Computed values

We ran r2SCAN+rVV10 on orthorhombic CdZn2CrTe4 (I222) and found that its formation energy is -0.39 eV/atom.